First-principles data

## monoclinic Fe1 Si3 Zr3 (space group C2/m)
r2SCAN results
Fermi-level DOS projected onto Zr 4d orbitals (per eV per Zr atom): 0.54
Fermi-level DOS projected onto Fe 3d orbitals (per eV per Fe atom): 0.82
Fermi-level DOS projected onto Si 3p orbitals (per eV per Si atom): 0.089

## Ca3Mg7Zn2 (space group R-3m)
r2SCAN results
incompressibility: 36 GPa

## Pd3Te8 (space group R-3)
r2SCAN+rVV10 results
reflectance at 450 nm: 58 %
reflectance at 550 nm: 60 %
reflectance at 633 nm: 60 %
reflectance at 650 nm: 61 %

## triclinic C6H17GeN3S3 (space group P-1)
r2SCAN+rVV10 results
elastic modulus c24: -3.0 GPa
elastic modulus c25: 2.3 GPa
elastic modulus c26: -1.8 GPa
elastic modulus c34: -1.9 GPa
elastic modulus c35: 9.0 GPa
elastic modulus c36: -1.7 GPa

## Fr2Co3S4 (space group Ibam)
r2SCAN+rVV10 results
modulus of the Co atomic spin moment with SO coupling: 2.19 Bohr magnetons

## Cs2Au2SnS4 (space group Fddd)
r2SCAN+rVV10 results
splitting of the top two valence bands: 0.00 eV

## La2Pd6BAs (space group R-3m)
r2SCAN results
occupation n_5d per La atom: 1.9
EF-referenced center of mass of the occupied La 5d partial DOS: -2.85 eV
occupation n_4f per La atom: 0.2
EF-referenced center of mass of the occupied La 4f partial DOS: -2.51 eV
occupation n_4d per Pd atom: 9.2
EF-referenced center of mass of the occupied Pd 4d partial DOS: -3.32 eV

## monoclinic O4 Pb1 Rb1 V1 (space group P21/m)
r2SCAN shifted to the HSE06 gap results
direct absorption edge (α = 1 μm⁻¹): 4.90 eV
calculated onset energy in excess of the band gap Eg: 0.10 eV
direct absorption edge (α = 10 μm⁻¹): 4.97 eV
direct optical absorption coefficient α at λ = 589 nm: 0.00 per μm
ideal solar conversion efficiency of a 0.5 micron thick PV cell without phonon-assisted absorption: 0.0 %

## monoclinic Ac2 As1 H3 (space group C2/m)
r2SCAN results
CBM effective mass: 0.41 m_e

## Y2IrSn2 (space group C2/m)
r2SCAN results
L* (CIELAB colour): 73
CIELAB a*: 0.00
colour coordinate b*: 1
chroma in the CIE L*a*b* colour space: 1

## Ca2Cu7Ga (space group P-4m2)
r2SCAN results
formation energy: -0.08 eV per atom

## monoclinic Al9 Pt3 Sc2 (space group C2/c)
r2SCAN results
occupation n_3d per Sc atom: 2.1
EF-referenced center of mass of the occupied Sc 3d partial DOS: -2.36 eV
occupation n_5d per Pt atom: 9.0
EF-referenced center of mass of the occupied Pt 5d partial DOS: -5.46 eV
occupation n_3p per Al atom: 2.2
EF-referenced center of mass of the occupied Al 3p partial DOS: -4.70 eV